According to r2SCAN, vacancy-mediated W diffusion in titanium monocarbide (Fm-3m) (on Ti's site, paired with a vacancy of Ti) (remark: not checked against measurements; a lower, disordered structure isn't counted) has an Eb(solute–vacancy), with Eb > 0 for attraction of -0.19 eV.
At the optB86b-vdW on r2SCAN geometries level, vacancy-mediated Pt diffusion in ruthenium aluminide (Pm-3m) (on Ru's site, paired with a vacancy of Ru) (remark: not checked against measurements) shows an Eb(solute–vacancy), with Eb > 0 for attraction of 0.12 eV.
According to r2SCAN, Ag migration by the vacancy mechanism in NiAl (Pm-3m) (on Al's site, paired with a vacancy of Al) (remark: not checked against measurements) has an Eb(solute–vacancy), with Eb > 0 for attraction of 0.26 eV.
At the optB86b-vdW on r2SCAN geometries level, vacancy-mediated Cu diffusion in vanadium mononitride (P-6m2) (on V's site, paired with a vacancy of V) (remark: not checked against measurements; a structure wasn't relaxed in its final electronic state) shows an Eb(solute–vacancy), with Eb > 0 for attraction of 0.32 eV.
According to PBEsol on r2SCAN geometries, Co migration by the vacancy mechanism in RuTi (Pm-3m) (on Ti's site, paired with a vacancy of Ti) (remark: not checked against measurements) has an Eb(solute–vacancy), with Eb > 0 for attraction of -0.19 eV.
According to PBEsol on r2SCAN geometries, Co migration by the vacancy mechanism in TaN (P-6m2) (on N's site, paired with a vacancy of N) (remark: not checked against measurements) has an Eb(solute–vacancy), with Eb > 0 for attraction of 1.45 eV.
At the PBEsol on r2SCAN geometries level, Au migration by the vacancy mechanism in TaSi2 (P6222) (on Ta's site, paired with a vacancy of Ta) (remark: not checked against measurements) shows an Eb(solute–vacancy), with Eb > 0 for attraction of 0.20 eV.
According to RPBE on r2SCAN geometries, vacancy-mediated Na diffusion in scandium trialuminide (Pm-3m) (on Al's site, paired with a vacancy of Al) (remark: not checked against measurements) has an Eb(solute–vacancy), with Eb > 0 for attraction of 0.04 eV.